Simulation summary

| Formula | Case | Theory | Remark | Quadrupole coupling C_Q of ⁷¹Ga [MHz] |
|---|---|---|---|---|
| a-InGaZnO4 model prepared by cooling at 3 K/ps | Ga atom (bonded to 5 O at 1.83 to 2.10 Å), defect-free, quenched sample 7 | r2SCAN with semicore states | such values missed their lab check; a learned potential made the glass | -7.3 |